formula  case  theory  remark  stable charge q between the valence and conduction band edges of a-InGaZnO4 [e]
an O vacancy with added H near the interface of amorphous SiO2 on amorphous InGaZnO4 (model 2)  6.6 Å into the amorphous InGaZnO4 from interface 1  r2SCAN  one site in one model; shallow levels aren't counted; the passivant doesn't stay bonded at the defect; includes a wider rearrangement of the stack; its depth differs with its charge  3
an O vacancy with added H and F near the interface of amorphous Al2O3 on amorphous InGaZnO4  0.6 Å into the amorphous Al2O3 from interface 1  HISS  one site in one model; shallow levels aren't counted  2